r²SCAN with HSE06 band edges run on BaTi2F10 [C2/c], interstitial Ba (remark: further charges may be stable) finished: N_unpaired (q = +2) = 0.00, N_unpaired (q = +1) = 1